reactant-side complex (gas-phase ligand exchange, ScHBr2 + BH3 → ScH2Br + BH2Br), S = 0
functional: ωB97X-D3(BJ)
length of the Sc–Br bond that is cleaved in the reaction: 2.42 angstrom
MBO of the Sc–Br bond that breaks in the reaction: 1.12
length of the B–H bond that is cleaved in the reaction: 1.25 angstrom
MBO of the B–H bond that breaks in the reaction: 0.71
Sc–H distance (bond formed in the reaction): 2.07 angstrom
MBO(Sc–H) for the bond formed during the reaction: 0.26

the reactant complex of the gas-phase ligand exchange ScBr3 + BCl3 → ScBr2Cl + BBrCl2, singlet
functional: ωB97X-D3(BJ)
length of the Sc–Br bond that is cleaved in the reaction: 2.44 angstrom
MBO of the Sc–Br bond that breaks in the reaction: 1.01
length of the B–Cl bond that is cleaved in the reaction: 1.81 angstrom
MBO of the B–Cl bond that breaks in the reaction: 1.04
Sc–Cl distance (bond formed in the reaction): 2.61 angstrom
MBO(Sc–Cl) for the bond formed during the reaction: 0.40

the reactant complex of the gas-phase insertion ScBr3 + SiF2 → Sc(SiBrF2)Br2, singlet
functional: ωB97X-D3(BJ)
length of the Sc–Br bond that is cleaved in the reaction: 2.54 angstrom
MBO of the Sc–Br bond that breaks in the reaction: 0.70
Sc–Si distance (bond formed in the reaction): 3.25 angstrom
MBO(Sc–Si) for the bond formed during the reaction: 0.04
Si–Br distance (bond formed in the reaction): 2.65 angstrom
MBO(Si–Br) for the bond formed during the reaction: 0.51